Computed values

When a Ba3 O7 Ru1(101) slab [No. 127] (O-terminated, with BaRuO beneath) is calculated with r²SCAN, the vacuum work function is 4.92 eV.